1. perovskite SrTiO3 with 2 Ta for Ti and 1 Sr vacancy in 8 formula units, lowest arrangement found, stress-free, space group P2: PBEsol (remark: not checked against measurements) lowest zone-center optical phonon (39-atom cell, no LO-TO splitting) 50 cm-1, highest zone-center optical phonon (39-atom cell, no LO-TO splitting) 869 cm-1